harmonic transition-state theory on r2SCAN+rVV10//rev-vdW-DF2 gives the reaction Ru(EtCp)2* → Ru(cyclo[C(CHCH3)CHCHCHCH])(EtCp)* + H* on Ru(0001) precovered with 5.0 H per nm² (1.59 nm² surface supercell) (remark: the same calculation in rev-vdW-DF2 missed its lab check on clean surfaces' barriers; the search may have missed a lower arrangement of the layer; may be too fast, as any rise to the separated fragments isn't counted) a log10 of the forward rate constant in s⁻¹ (200 °C) of 9.2, a log10 of the forward rate constant in s⁻¹ (300 °C) of 9.8 and a log10 of the forward rate constant in s⁻¹ (400 °C) of 10.3.
harmonic transition-state theory on r2SCAN+rVV10//rev-vdW-DF2 predicts that the reaction cyclo[CH(SiH2)CHCHCHCH]* → (Cp)* + SiH2* on Si-terminated PtSi(011) (axes b < a < c) (remark: the same calculation in rev-vdW-DF2 missed its lab check on barriers; a much lower path may exist) has a log10 of the forward rate constant in s⁻¹ (200 °C) of 0.2, a log10 of the forward rate constant in s⁻¹ (300 °C) of 2.6, a log10 of the forward rate constant in s⁻¹ (400 °C) of 4.4 and a log10 of the backward rate constant in s⁻¹ (300 °C, per site at unit coverages) of 6.1.
harmonic transition-state theory on rev-vdW-DF2 gives the reaction Ti(NH2)I3* + H* → Ti(NH2)I2* + HI* on N/Ti-terminated TiN(100) (remark: this method missed its lab check on barriers; only an estimate, as no saddle converged) a log10 of the forward rate constant in s⁻¹ (200 °C, per site at unit coverages) of -6.2, a log10 of the forward rate constant in s⁻¹ (300 °C, per site at unit coverages) of -2.8, a log10 of the forward rate constant in s⁻¹ (400 °C, per site at unit coverages) of -0.4 and a log10 of the backward rate constant in s⁻¹ (300 °C, per site at unit coverages) of 12.5.
harmonic transition-state theory on RPBE//rev-vdW-DF2 gives SiClOCH(CH2N(CH3)2)(CH3)* → SiOCH(CH2N(CH3)2)(CH3)* + Cl* on the Si-terminated NiSi2(111) surface a log10 of the forward rate constant in s⁻¹ (200 °C) of 10.9, a log10 of the forward rate constant in s⁻¹ (300 °C) of 11.3, a log10 of the forward rate constant in s⁻¹ (400 °C) of 11.6 and a log10 of the backward rate constant in s⁻¹ (300 °C, per site at unit coverages) of 9.0.
harmonic transition-state theory on r2SCAN+rVV10//rev-vdW-DF2 predicts that the reaction Si3H8* + Cl* → SiH3SiH2SiH2* + HCl* on Ni-terminated δ-Ni2Si(100) (axes b < a < c) (remark: the same calculation in rev-vdW-DF2 missed its lab check on barriers; an adsorbate has partly split; only an estimate, as no saddle converged) has a log10 of the forward rate constant in s⁻¹ (200 °C, per site at unit coverages) of -2.0, a log10 of the forward rate constant in s⁻¹ (300 °C, per site at unit coverages) of 0.7, a log10 of the forward rate constant in s⁻¹ (400 °C, per site at unit coverages) of 2.6 and a log10 of the backward rate constant in s⁻¹ (300 °C, per site at unit coverages) of 3.5.
harmonic transition-state theory on optB88-vdW//rev-vdW-DF2 predicts that the reaction Al(N(CH3)2)I2* → AlI2* + N(CH3)2* on Al-terminated θ-CuAl2(001) (remark: the same calculation in rev-vdW-DF2 missed its lab check on barriers) has a log10 of the forward rate constant in s⁻¹ (200 °C) of 4.5, a log10 of the forward rate constant in s⁻¹ (300 °C) of 6.1, a log10 of the forward rate constant in s⁻¹ (400 °C) of 7.2, a log10 of the backward rate constant in s⁻¹ (300 °C, per site at unit coverages) of 7.3 and a log10 of the reaction probability per collision from the gas (300 °C) of 0.0.
harmonic transition-state theory on rev-vdW-DF2 predicts that SiF_ads + H_ads -> HF_ads + Si_ads on CoSi(100) (mixed Co/Si-terminated) (remark: this method missed its lab check on barriers) has a log10 of the forward rate constant in s⁻¹ (200 °C, per site at unit coverages) of -2.3, a log10 of the forward rate constant in s⁻¹ (300 °C, per site at unit coverages) of 0.4, a log10 of the forward rate constant in s⁻¹ (400 °C, per site at unit coverages) of 2.3 and a log10 of the backward rate constant in s⁻¹ (300 °C, per site at unit coverages) of 9.8.
harmonic transition-state theory on RPBE//rev-vdW-DF2 predicts that the elementary step cyclo[C(CH3)CH2CH2CH2CH]* → cyclo[C(CH3)CH2CH2CHCH]* + H* on the Ir(111) surface (remark: the reactant is unbound in this method, so this means little) has a log10 of the forward rate constant in s⁻¹ (200 °C) of 8.3, a log10 of the forward rate constant in s⁻¹ (300 °C) of 9.2 and a log10 of the forward rate constant in s⁻¹ (400 °C) of 9.8.
harmonic transition-state theory on r2SCAN+rVV10//rev-vdW-DF2 gives the decomposition of surface-bound SiH3F to surface-bound SiH2F and hydrogen adatom on W(110) (remark: the same calculation in rev-vdW-DF2 missed its lab check on barriers; it probably has a faster way to split) a log10 of the forward rate constant in s⁻¹ (200 °C) of 12.7, a log10 of the forward rate constant in s⁻¹ (300 °C) of 12.7, a log10 of the forward rate constant in s⁻¹ (400 °C) of 12.8, a log10 of the backward rate constant in s⁻¹ (300 °C, per site at unit coverages) of 9.3 and a log10 of the reaction probability per collision from the gas (300 °C) of 0.0.
harmonic transition-state theory on rev-vdW-DF2 gives MoCl5* → MoCl4* + Cl* on Mo(110) already carrying 10.7 × 10¹⁴ Si adatoms/cm² (1.12 nm² surface supercell) (remark: this method missed its lab check on clean surfaces' barriers; an adsorbed state may be short-lived; it may split as it lands; no saddle, as the path falls straight to the products; may be too fast, as any rise to the separated fragments isn't counted) a log10 of the forward rate constant in s⁻¹ (200 °C) of 11.6, a log10 of the forward rate constant in s⁻¹ (300 °C) of 11.7 and a log10 of the forward rate constant in s⁻¹ (400 °C) of 11.7.
harmonic transition-state theory on rev-vdW-DF2 predicts that the surface reaction Si2H6* + F* → SiH3SiH2* + HF* on the Si-terminated (112) surface of tetragonal WSi2 (remark: this method missed its lab check on barriers) has a log10 of the forward rate constant in s⁻¹ (200 °C, per site at unit coverages) of -7.3, a log10 of the forward rate constant in s⁻¹ (300 °C, per site at unit coverages) of -3.9, a log10 of the forward rate constant in s⁻¹ (400 °C, per site at unit coverages) of -1.5 and a log10 of the backward rate constant in s⁻¹ (300 °C, per site at unit coverages) of 3.0.
harmonic transition-state theory on RPBE//rev-vdW-DF2 gives the reaction CH2C(O)CHC(C)O* + O* → CHC(O)CHC(C)O* + OH* on Rh(211) a log10 of the forward rate constant in s⁻¹ (200 °C, per site at unit coverages) of -6.7, a log10 of the forward rate constant in s⁻¹ (300 °C, per site at unit coverages) of -3.3, a log10 of the forward rate constant in s⁻¹ (400 °C, per site at unit coverages) of -0.8 and a log10 of the backward rate constant in s⁻¹ (300 °C, per site at unit coverages) of -1.4.
harmonic transition-state theory on rev-vdW-DF2 gives CH2CC(ads) → CHCC(ads) + H(ads) on Si-terminated CoSi2(111) (remark: this method missed its lab check on barriers) a log10 of the forward rate constant in s⁻¹ (200 °C) of 2.9, a log10 of the forward rate constant in s⁻¹ (300 °C) of 4.7, a log10 of the forward rate constant in s⁻¹ (400 °C) of 6.0 and a log10 of the backward rate constant in s⁻¹ (300 °C, per site at unit coverages) of 6.8.
harmonic transition-state theory on RPBE//rev-vdW-DF2 predicts that the dissociation of adsorbed SiF3I into adsorbed SiF3 and adsorbed I on the Ru/Si-terminated (110) surface of CsCl-type RuSi (remark: the reactant is unbound in this method, so this means little) has a log10 of the forward rate constant in s⁻¹ (200 °C) of 7.6, a log10 of the forward rate constant in s⁻¹ (300 °C) of 8.4 and a log10 of the forward rate constant in s⁻¹ (400 °C) of 9.0.
harmonic transition-state theory on RPBE//rev-vdW-DF2 predicts that AlHBr(ads) → AlH(ads) + Br(ads) on Al-terminated Al3Ti(110) has a log10 of the forward rate constant in s⁻¹ (200 °C) of 9.9, a log10 of the forward rate constant in s⁻¹ (300 °C) of 10.4, a log10 of the forward rate constant in s⁻¹ (400 °C) of 10.8 and a log10 of the backward rate constant in s⁻¹ (300 °C, per site at unit coverages) of 12.1.
harmonic transition-state theory on RPBE//rev-vdW-DF2 predicts that the surface reaction CH2C(ads) + O(ads) → CHC(ads) + OH(ads) on Cu(111) has a log10 of the forward rate constant in s⁻¹ (200 °C, per site at unit coverages) of 5.4, a log10 of the forward rate constant in s⁻¹ (300 °C, per site at unit coverages) of 6.7, a log10 of the forward rate constant in s⁻¹ (400 °C, per site at unit coverages) of 7.6 and a log10 of the backward rate constant in s⁻¹ (300 °C, per site at unit coverages) of 5.9.
harmonic transition-state theory on RPBE//rev-vdW-DF2 predicts that Ru(cyclo[CH2CHCHCHCHCH])(CO)3* dissociation on Al-terminated RuAl(100) (forming Ru(CO)3* + cyclo[CH2CHCHCHCHCH]*) has a log10 of the forward rate constant in s⁻¹ (200 °C) of 12.7, a log10 of the forward rate constant in s⁻¹ (300 °C) of 12.7, a log10 of the forward rate constant in s⁻¹ (400 °C) of 12.7 and a log10 of the backward rate constant in s⁻¹ (300 °C, per site at unit coverages) of -7.9.
harmonic transition-state theory on RPBE//rev-vdW-DF2 gives the reaction SiHF* → SiH* + F* on Ni/Si-terminated NiSi(111) (remark: the surface itself rearranges) a log10 of the forward rate constant in s⁻¹ (200 °C) of 6.5, a log10 of the forward rate constant in s⁻¹ (300 °C) of 7.5, a log10 of the forward rate constant in s⁻¹ (400 °C) of 8.2 and a log10 of the backward rate constant in s⁻¹ (300 °C, per site at unit coverages) of 0.5.
harmonic transition-state theory on r2SCAN+rVV10//rev-vdW-DF2 predicts that the elementary step *SiH2Cl2 → *SiH2Cl + *Cl on Si-terminated C54-TiSi2(111) in the presence of 3.7 preadsorbed N(CH3)2 per nm² (1.36 nm² surface supercell) (remark: the same calculation in rev-vdW-DF2 missed its lab check on clean surfaces' barriers; an adsorbed state may be short-lived; it may split as it lands; the layer rearranges into a higher form than its reference, and a lower one may exist) has a log10 of the forward rate constant in s⁻¹ (200 °C) of 0.0, a log10 of the forward rate constant in s⁻¹ (300 °C) of 2.0 and a log10 of the forward rate constant in s⁻¹ (400 °C) of 3.4.
harmonic transition-state theory on r2SCAN+rVV10//rev-vdW-DF2 gives the decomposition of the MoO adsorbate to Mo and O adatoms on silicon-terminated Mo5Si3(110) (remark: the same calculation in rev-vdW-DF2 missed its lab check on barriers; the saddle has no imaginary mode on a rigid slab) a log10 of the forward rate constant in s⁻¹ (200 °C) of 4.8, a log10 of the forward rate constant in s⁻¹ (300 °C) of 6.1, a log10 of the forward rate constant in s⁻¹ (400 °C) of 7.0 and a log10 of the backward rate constant in s⁻¹ (300 °C, per site at unit coverages) of 7.7.
harmonic transition-state theory on optB88-vdW//rev-vdW-DF2 gives the reaction AlH3Cl* → AlH3* + Cl* on Al-terminated γ-TiAl(110) (remark: the same calculation in rev-vdW-DF2 missed its lab check on barriers; a bond is so stretched that an adsorbate may be little more than its pieces; the saddle has no imaginary mode on a rigid slab) a log10 of the forward rate constant in s⁻¹ (200 °C) of 4.2, a log10 of the forward rate constant in s⁻¹ (300 °C) of 5.7 and a log10 of the forward rate constant in s⁻¹ (400 °C) of 6.7.
harmonic transition-state theory on rev-vdW-DF2 predicts that the reaction Mo((CH3)3CN)2(NH2)* → Mo((CH3)3CN)2(NH)* + H* on Mo/N-terminated β-Mo2N(001) (remark: this method missed its lab check on barriers; the program warned about an electronic state) has a log10 of the forward rate constant in s⁻¹ (200 °C) of 3.5, a log10 of the forward rate constant in s⁻¹ (300 °C) of 5.3, a log10 of the forward rate constant in s⁻¹ (400 °C) of 6.6 and a log10 of the backward rate constant in s⁻¹ (300 °C, per site at unit coverages) of 2.8.
harmonic transition-state theory on RPBE//rev-vdW-DF2 gives the reaction Nb(Cp)* → Nb* + (Cp)* on Si-terminated NbSi2(10-12) (remark: a much lower path may exist; DFT didn't follow the whole path) a log10 of the forward rate constant in s⁻¹ (200 °C) of -21.2, a log10 of the forward rate constant in s⁻¹ (300 °C) of -15.2 and a log10 of the forward rate constant in s⁻¹ (400 °C) of -11.1.
harmonic transition-state theory on optB88-vdW//rev-vdW-DF2 gives the reaction Ta(CH3)3Cl2* + Al(CH3)2* → Ta(CH3)3Cl* + Al(CH3)2Cl* on Al-terminated Al3Ta(110) (remark: the same calculation in rev-vdW-DF2 missed its lab check on barriers; an adsorbed state has a lower form, perhaps behind a barrier; only an estimate, as no saddle converged) a log10 of the forward rate constant in s⁻¹ (200 °C, per site at unit coverages) of 8.7, a log10 of the forward rate constant in s⁻¹ (300 °C, per site at unit coverages) of 9.3 and a log10 of the forward rate constant in s⁻¹ (400 °C, per site at unit coverages) of 9.8.